Sc<sub>3</sub>PdAl<sub>3</sub>Ge<sub>2</sub> [P-62m]; DFT (r2SCAN); modulus of elasticity in shear 71 GPa; Young's modulus 174 GPa